We ran LAK on r²SCAN geometries on a Zn atom (bonded to 4 O at 1.94 to 2.12 Å) in a-InGaZnO4 (low density, 4.75 g/cc) (defect-free, quenched sample 5) (remark: such values missed their lab check; a learned potential made the glass) and found that its quadrupole coupling C_Q of ⁶⁷Zn is 24.4 MHz.